Calculated properties

When the reaction [C6H15O3Si]* + MoO2Cl2 → Cl* + [C6H15O3Si]MoO2Cl* at a full inhibitor layer of trimethoxy(propyl)silane (bound by Si(nPr)(OMe)3 → SiC6H15O3* + ½ H2; 1.9 per nm²) on bare Ru(0001) (1.57 nm² cell) is calculated with rev-vdW-DF2//r²SCAN+rVV10 (remark: not checked against measurements; other bonds change too), the reaction energy to the adsorbed products, relative to the separated reactants is -0.82 eV. When the loss of one N(CH3)2 ligand from Al(N(CH3)2)2F* to form Al(N(CH3)2)F* and N(CH3)2* on aluminum-terminated RuAl(100) is calculated with optB88-vdW//rev-vdW-DF2 (remark: this method puts whole depositions too far uphill), the ΔE_r (each adsorbed species calculated separately) is 1.06 eV. When dissociation of adsorbed CH2 into CH* and H* on Si-terminated t-WSi2(112) (tetragonal) is calculated with optB88-vdW//rev-vdW-DF2 (remark: not checked against measurements; the surface itself rearranges), the ΔE_r (each adsorbed species calculated separately) is -0.37 eV. When the reaction O-H* + (O)2TaCl3* → (O)3TaCl2* + HCl (later ligand exchange; following O-H* + TaCl5 → O-TaCl4* + HCl and then O-H* + O-TaCl4* → (O)2TaCl3* + HCl; the grafted Ta is bonded to two O of the surface) on amorphous SiO2 with 4.1×10¹⁴ OH/cm² (1.45 nm² supercell) is calculated with HSE06-D3(BJ)//r²SCAN+rVV10 (remark: not checked against measurements; may be largely strain; one patch of a glass that a learned potential made), the E_rxn to fully separated products is 0.93 eV, the ΔE(ads. products), pre-desorption reaction energy is 0.64 eV and the energy required to desorb the gaseous product is 0.29 eV. When the reaction Mo(CO)3* → Mo(CO)2* + CO* on Mo(111) is calculated with RPBE//rev-vdW-DF2 (remark: this method puts whole depositions too far uphill), the ΔE_r (each adsorbed species calculated separately) is 0.66 eV. When the reaction O-H* + MoO2Cl2 → O-MoO2Cl* + HCl at a full inhibitor layer of acetylacetone (enol) (bound by Hacac + OH* → C5H7O2* + H2O; 3.0 per nm²), less one molecule per cell, on hydroxylated m-ZrO2(-111) with 4.5 × 10¹⁴ bridging OH/cm² (surface cell area 1.33 nm²) is calculated with ωB97M-V//r²SCAN+rVV10 (remark: not checked against measurements; the reference layer relaxed to a lower form), the reaction energy between isolated reactants and isolated products is -1.27 eV. We ran optB88-vdW//rev-vdW-DF2 on the reaction Si2H6* → 2 SiH3* on Si-terminated hexagonal MoSi2(10-11) (remark: not checked against measurements) and found that its ΔE_r (each adsorbed species calculated separately) is -1.08 eV. We ran r²SCAN+rVV10 on the reaction Hf(NEtMe)4 → Hf(NEtMe)3* + NEtMe* (Hf(NEtMe)4 = tetrakis(ethylmethylamido)hafnium) on W(110), with half a layer of O in threefold hollows (2×1) (1.13 nm² cell) (remark: not checked against measurements) and found that its reaction energy to the adsorbed products, relative to the separated reactants is -3.35 eV. When the reaction SnCl2(g) → SnCl2* (addition to dangling bonds; the Sn atom bridges the two sites) at the two atoms of one dimer (bare Si and bare Si) on Cl-terminated Si(001)-2×1 (except at the reaction site) (cell area 2.36 nm²) is calculated with HSE06-D3(BJ)//r²SCAN+rVV10 with a ωB97M-V cluster correction (remark: not checked against measurements), the reaction energy ΔE_r with respect to the isolated reactants is -1.16 eV. When the reaction Ni(acac)* + H* → Ni* + Hacac* on Ni/Si-terminated NiSi(111) (Hacac: acetylacetone (enol), acac: acetylacetonate) is calculated with r²SCAN+rVV10//rev-vdW-DF2 (remark: this method puts whole depositions too far uphill), the ΔE_r (each adsorbed species calculated separately) is 0.78 eV. We ran RPBE//r²SCAN+rVV10 on the etch step (*N)2SiF2 + HCl(g) → (*N)SiClF2 + *NH (HCl breaking the Si-N back bond; once the site has reacted with 1 HF) on amorphous Si3N4 with 4.3 NH2 and 4.3 NH per nm² (at the Si that starts bonded to F at 1.59, F at 1.61, N at 1.73 and N at 1.75 Å, whose 1.73 Å bond breaks, 1.16 nm² cell) (remark: not checked against measurements; one patch of a glass that a learned potential made; one site of one small amorphous model; other bonds change too; the surface is metastable, as it has a lower form) and found that its net energy change from non-interacting reactants to product at the preferred site among those tested is -0.47 eV. We ran rev-vdW-DF2//r²SCAN+rVV10 on the reaction [C6H5N]H* + Ru(EtCp)2 → [C6H5N]Ru(EtCp)* + EtCpH (Ru(EtCp)2 = bis(ethylcyclopentadienyl)ruthenium) at a full inhibitor layer of aniline (bound by aniline + OH* → C6H6N* + H2O; 2.7 per nm²), less one molecule per cell, on amorphous TiO2 with 4.1 OH per nm² (1.46 nm² cell) (remark: not checked against measurements; one patch of a glass that a learned potential made; the separated products may be too high) and found that its reaction energy between isolated reactants and isolated products is 0.94 eV. When the reaction GeH2* → Ge* + H2(g) (elimination from an adsorbed fragment; the group's H leaves with one of its own H atoms) bridging the two atoms of one dimer (Ge and Ge) on otherwise clean Ge(001)-2×1 (2.56 nm² cell) is calculated with rev-vdW-DF2//r²SCAN+rVV10 (remark: not checked against measurements; the surface rearranged as it relaxed), the E_rxn to fully separated products is 0.23 eV, the ΔE(ads. products), pre-desorption reaction energy is 0.18 eV and the energy required to desorb the gaseous product is 0.05 eV. We ran RPBE//rev-vdW-DF2 on the decomposition SiF3* → SiF2* + F* over Ni-terminated δ-Ni2Si(100), indexed with b < a < c (remark: not checked against measurements) and found that its ΔE_r (each adsorbed species calculated separately) is 0.64 eV. We ran RPBE//rev-vdW-DF2 on the reaction CH3CCH* → CH3CC* + H* on Si-terminated IrSi(011) (axes b < a < c) (remark: not checked against measurements) and found that its ΔE_r (each adsorbed species calculated separately) is 0.52 eV. When the reaction Si-O + H2 → Si-H + H-O of one molecule with one Si-O bond in amorphous SiOCN (hydrogen content 11 at.%, cell composition Si40O40N18C10H14) (lowest-lying among such bonds considered) is calculated with rev-vdW-DF2 on r²SCAN+rVV10 geometries (remark: the same calculation in r2SCAN+rVV10 missed its lab check on reaction energies; the glass is a bond-switching model), the reaction energy relative to the gas-phase molecule and the pristine glass (negative = exothermic) is 0.19 eV. We ran rev-vdW-DF2 on r²SCAN+rVV10 geometries on the reaction Al-O + H2S → Al-SH + H-O of one molecule with one Al-O bond in glassy Al2O3 (one representative bond, d(Al–O) = 1.75 Å, forming ∠Al–O–Al = 123° and 132°, attacked Al bound to 4 O, leaving O to 3 Al) (remark: the same calculation in r2SCAN+rVV10 missed its lab check on reaction energies; a learned potential made the glass; other bonds change too; the search is unsure in glasses with a metal; the attacked bond doesn't fully break) and found that its reaction energy relative to the gas-phase molecule and the pristine glass (negative = exothermic) is 3.02 eV. When the reaction O-H* + Ta(NMe2)5 → O-Ta(NMe2)4* + HNMe2 (Ta(NMe2)5 = pentakis(dimethylamido)tantalum) on amorphous HfO2 with 6.7 OH per 100 Å² of surface (surface cell area 1.19 nm²) is calculated with rev-vdW-DF2//r²SCAN+rVV10 (remark: not checked against measurements; one patch of a glass that a learned potential made), the reaction energy to the adsorbed products, relative to the separated reactants is -1.29 eV, the reaction energy between isolated reactants and isolated products is -0.62 eV, the ΔE_rxn (separated reactants → separated products, surface annealed) is -1.23 eV and the energy of desorption of the volatile product is 0.67 eV. When the reaction Sn (second layer) + Ge (top layer) → Sn (top layer) + Ge (second layer) (direct exchange between the top two layers; the two bonded atoms swap places directly, with no adatom or vacancy to help) on clean Ge(001)-2×1 (2.56 nm² cell) is calculated with rev-vdW-DF2//r²SCAN+rVV10 (remark: not checked against measurements; a bare dimer is flat rather than buckled in some state), the ΔE_rxn is -0.21 eV and the ΔE_rxn, product at the best site found is -0.29 eV. We ran PBE0-D3(BJ) on r²SCAN+rVV10 geometries on the reaction Si-N + HF → Si-F + H-N of one molecule with one Si-N bond in glassy Si4O5N2 (N bound to 3 Si is displaced from Si with 2 O and 2 N ligands, at a single representative 1.73 Å bond forming Si–N–Si angles of 107° and 129°) (remark: the same calculation in r2SCAN+rVV10 missed its lab check on reaction energies; a learned potential made the glass; the attacked bond doesn't fully break) and found that its reaction energy relative to the gas-phase molecule and the pristine glass (negative = exothermic) is 0.40 eV. When the reaction Rh(EtCp)(CO)2* → Rh(CO)2* + (EtCp)* on Rh(111) is calculated with RPBE//rev-vdW-DF2 (remark: this method puts whole depositions too far uphill), the ΔE_r (each adsorbed species calculated separately) is -0.05 eV. We ran rev-vdW-DF2 on splitting of chemisorbed SiF3CH3 into adsorbed SiF2CH3 and a fluorine adatom on Si-terminated NiSi2(111) (remark: not checked against measurements) and found that its ΔE_r (each adsorbed species calculated separately) is -0.40 eV. We ran RPBE//rev-vdW-DF2 on the loss of one O atom from adsorbed CH3C(O)CHCCH2 to the Al/Sc-terminated Al3Sc(111) surface, leaving CH3CCHCCH2* and O* (remark: not checked against measurements) and found that its ΔE_r (each adsorbed species calculated separately) is -1.24 eV. When the reaction Ru(tmm)(CO)3 → Ru(tmm)(CO)2* + CO* (Ru(tmm)(CO)3 = tricarbonyl(trimethylenemethane)ruthenium) at a full inhibitor layer of hexanethiol (bound by HexSH → C6H13S* + ½ H2; 5.6 per nm²), less one molecule per cell, on bare TiN(100) slab (surface cell area 1.78 nm²) is calculated with optB88-vdW//r²SCAN+rVV10 (remark: not checked against measurements), the reaction energy to the adsorbed products, relative to the separated reactants is 1.47 eV. We ran rev-vdW-DF2 on *HCOO → *CO2 + *H on Ir(111) predosed with fluorine to 13.6 atoms nm⁻² (supercell area of 1.03 nm²) (remark: not checked against measurements) and found that its ΔE_r (each adsorbed species calculated separately) is 0.34 eV. When RhCl3* + AlH2* → AlH2Cl* + RhCl2* on RhAl(110) (Al/Rh termination) is calculated with rev-vdW-DF2 (remark: this method puts whole depositions too far uphill), the ΔE_r (each adsorbed species calculated separately) is -1.50 eV. When Al(CH3)Cl(a) → AlCl(a) + CH3(a) on the copper (111) surface is calculated with optB88-vdW//rev-vdW-DF2 (remark: this method puts whole depositions too far uphill), the ΔE_r (each adsorbed species calculated separately) is 0.59 eV. We ran r²SCAN+rVV10 on the reaction B-C + HF → B-F + H-C of one molecule with one B-C bond in amorphous SiBCN (hydrogen content 8 at.%, cell composition Si28B24N54C8H10) (one 1.55 Å bond picked for low TS energy, with 2 N and 1 C on the attacked B and 3 B and 1 Si on the leaving C, whose other bonds make 93°, 99° and 105° with the reacting bond) (remark: this method missed its lab check on reaction energies; the glass is a bond-switching model; this glass's gap and easiest reactions may be those of defects) and found that its reaction energy relative to the gas-phase molecule and the pristine glass (negative = exothermic) is -0.62 eV. When the reaction CH3* + H* → CH4(g) (recombinative desorption) at two neighbouring atoms of a step's edge (Si-CH3 and Ge-H) on stepped Si(001)-(2×1) with nonrebonded SB steps, H-terminated except at the reaction site (4.73 nm² supercell) is calculated with r²SCAN+rVV10 (remark: not checked against measurements; a state with two lone dangling bonds may have a lower, spin-polarized form; its electronic state is in doubt), the E_rxn to fully separated products is 1.68 eV, the ΔE(ads. products), pre-desorption reaction energy is 1.54 eV and the energy required to desorb the gaseous product is 0.14 eV. When *Mo(HBr)N → *MoN + *HBr on β-Mo2N(001) (Mo/N-terminated) is calculated with rev-vdW-DF2 (remark: this method puts whole depositions too far uphill), the ΔE_r (each adsorbed species calculated separately) is 0.24 eV. We ran optB88-vdW//rev-vdW-DF2 on the NH3* + F* -> NH2* + HF* step on the Si-terminated TaSi2(10-12) slab (remark: not checked against measurements) and found that its ΔE_r (each adsorbed species calculated separately) is 0.69 eV. We ran rev-vdW-DF2 on CH2NCH* → CH2* + HCN* on Hf/N-terminated HfN(100) (remark: not checked against measurements; the program warned about an electronic state) and found that its ΔE_r (each adsorbed species calculated separately) is -0.11 eV.